r2SCAN run on Sr2IrPt3Ga4 [P-4m2] finished: Ga 4p electron count per atom (filled states) = 2.3, Ga 4p-band center vs. EF (occupied states) = -3.41 eV
r2SCAN run on tetragonal Co2HfSc [P4/mmm] finished: V/N = 15.6 Å^3/atom